Computed values

We ran DFT-PBEsol on the point defect $\mathrm{Ga_{Al}}^{0}$ (site 1 of 3) in ordered Ga$_{0.5}$Al$_{1.5}$BN$_3$ (#8) (simulation box of 36 atoms) and found that its average nearest-neighbor outward relaxation at the defect site is 0.040 Å and its maximum host-atom displacement is 0.062 Å.
We ran DFT-PBE on a neutral In-on-P antisite in In4PSb3 (Pmm2) (32-atom cell) and found that its average nearest-neighbor outward relaxation at the defect site is 0.191 Å and its maximum host-atom displacement is 0.294 Å.
When the point defect $\mathrm{Ga_{In}}^{0}$ (next to 3 As and 1 P) in ordered In$_{0.75}$Ga$_{0.25}$P$_{0.25}$As$_{0.75}$ (#25) (simulation box of 32 atoms) is calculated with DFT-PBEsol, the average nearest-neighbor outward relaxation at the defect site is -0.139 Å and the maximum host-atom displacement is 0.145 Å.
We ran DFT (r2SCAN) on the point defect $\mathrm{Va_{Si}}^{0}$ (next to 4 Nb and 2 Pt) in NbPt$_2$Si$_3$ (niobium platinum silicide) (#26) (simulation box of 24 atoms) and found that its average nearest-neighbor outward relaxation at the defect site is -0.033 Å and its maximum host-atom displacement is 0.155 Å.
We ran DFT (r2SCAN) on the point defect $\mathrm{Va_{Yb}}^{0}$ in YbSi (ytterbium silicide) (#63) (simulation box of 32 atoms) and found that its average nearest-neighbor outward relaxation at the defect site is -0.018 Å and its maximum host-atom displacement is 0.102 Å.
We ran PBE+D3(BJ) on the point defect $\mathrm{Va_{Hf}}^{0}$ in hafnium ditelluride (HfTe$_2$) (#164) (simulation box of 27 atoms) and found that its average nearest-neighbor outward relaxation at the defect site is -0.018 Å and its maximum host-atom displacement is 0.033 Å.
When a neutral P vacancy (site 1 of 2) in BP (P-6m2) (36-atom cell) is calculated with rev-vdW-DF2, the average nearest-neighbor outward relaxation at the defect site is -0.053 Å and the maximum host-atom displacement is 0.053 Å.
We ran DFT-PBE on a neutral Zn-on-P antisite in chalcopyrite ZnSiP2 (I-42d) (32-atom cell) and found that its average nearest-neighbor outward relaxation at the defect site is 0.130 Å and its maximum host-atom displacement is 0.212 Å.
We ran DFT-PBE on the point defect $\mathrm{Va_{V}}^{0}$ (site 2 of 2) in vanadium nitride (VN) (#194) (simulation box of 32 atoms) and found that its average nearest-neighbor outward relaxation at the defect site is 0.036 Å and its maximum host-atom displacement is 0.093 Å.
We ran DFT-PBEsol on a neutral Al-on-P antisite in Al2PAs (R3m) (under +4.5% of biaxial strain in the (0001) plane ({111} on the underlying cubic axes), 28-atom cell) and found that its average nearest-neighbor outward relaxation at the defect site is 0.158 Å and its maximum host-atom displacement is 0.241 Å.
When the point defect $\mathrm{Va_{O}}^{0}$ (site 1 of 4) in ordered Sr$_{0.5}$Ca$_{0.5}$CO$_3$ (#26) (simulation box of 40 atoms) is calculated with DFT-PBE, the average nearest-neighbor outward relaxation at the defect site is -0.408 Å and the maximum host-atom displacement is 0.773 Å.
We ran r2SCAN+D3(BJ) on the point defect $\mathrm{Se_{Pt}}^{0}$ in PtZrS$_2$Se$_2$ (#156) (simulation box of 24 atoms) and found that its average nearest-neighbor outward relaxation at the defect site is 0.135 Å and its maximum host-atom displacement is 0.178 Å.
When the point defect $\mathrm{Va_{Ga}}^{0}$ in GaB$_3$P$_4$ (#215) (simulation box of 32 atoms) is calculated with DFT-PBE, the average nearest-neighbor outward relaxation at the defect site is -0.197 Å and the maximum host-atom displacement is 0.197 Å.
When the point defect $\mathrm{Va_{Lu}}^{0}$ in cubic Cu$_5$Lu (simulation box of 24 atoms) is calculated with DFT (r2SCAN), the average nearest-neighbor outward relaxation at the defect site is -0.036 Å and the maximum host-atom displacement is 0.041 Å.
When the point defect $\mathrm{Va_{O}}^{0}$ (site 3 of 4) in ordered Sn$_{0.5}$Si$_{0.5}$O$_2$ (#4) (simulation box of 24 atoms) is calculated with DFT-PBEsol, the average nearest-neighbor outward relaxation at the defect site is 0.006 Å and the maximum host-atom displacement is 0.426 Å.
We ran PBE+D3(BJ) on the point defect $\mathrm{Va_{Ti}}^{0}$ (next to 6 Te) in Ti$_3$Se$_4$Te$_2$ (#164) (simulation box of 36 atoms) and found that its average nearest-neighbor outward relaxation at the defect site is -0.079 Å and its maximum host-atom displacement is 0.079 Å.
When the point defect $\mathrm{Pd_{Ge}}^{0}$ in PdNiGe (palladium nickel germanide) (#129) (simulation box of 24 atoms) is calculated with DFT-PBEsol, the average nearest-neighbor outward relaxation at the defect site is 0.090 Å and the maximum host-atom displacement is 0.265 Å.
When the point defect $\mathrm{Va_{Sc}}^{0}$ in YSc$_3$B$_8$ (yttrium scandium boride) (#191) (simulation box of 24 atoms) is calculated with DFT (r2SCAN), the average nearest-neighbor outward relaxation at the defect site is 0.016 Å and the maximum host-atom displacement is 0.044 Å.
When a neutral O vacancy (site 2 of 6) in Zn3InGaO6 (R3m) (33-atom cell) is calculated with DFT-PBEsol, the average nearest-neighbor outward relaxation at the defect site is -0.132 Å and the maximum host-atom displacement is 0.237 Å.
We ran DFT-PBEsol on the point defect $\mathrm{Va_{Ga}}^{0}$ (site 1 of 2) in Ga$_2$CdGeN$_4$ (#82) (simulation box of 32 atoms) and found that its average nearest-neighbor outward relaxation at the defect site is 0.339 Å and its maximum host-atom displacement is 0.340 Å.
When the point defect $\mathrm{Zr_{Ti}}^{0}$ (site 3 of 3) in ordered Zr$_{0.25}$Ti$_{0.75}$O$_2$ (#8) (simulation box of 36 atoms) is calculated with DFT-PBEsol, the average nearest-neighbor outward relaxation at the defect site is 0.095 Å and the maximum host-atom displacement is 0.135 Å.
We ran PBE+D3(BJ) on the point defect $\mathrm{Zr_{Hf}}^{0}$ (next to 5 S and 1 Se) in ordered Hf$_{0.75}$Zr$_{0.25}$S$_{1.25}$Se$_{0.75}$ (#8) (simulation box of 24 atoms) and found that its average nearest-neighbor outward relaxation at the defect site is 0.015 Å and its maximum host-atom displacement is 0.019 Å.
We ran DFT-PBE on the point defect $\mathrm{Va_{N}}^{0}$ (next to 3 Si and 1 Zn) in zinc silicon nitride (ZnSiN$_2$) (#156) (simulation box of 36 atoms) and found that its average nearest-neighbor outward relaxation at the defect site is -0.026 Å and its maximum host-atom displacement is 0.137 Å.
When the point defect $\mathrm{Va_{Se}}^{0}$ in ordered ZnS$_{0.5}$Se$_{0.5}$ (#160) (simulation box of 28 atoms) is calculated with DFT-PBEsol, the average nearest-neighbor outward relaxation at the defect site is -0.313 Å and the maximum host-atom displacement is 0.615 Å.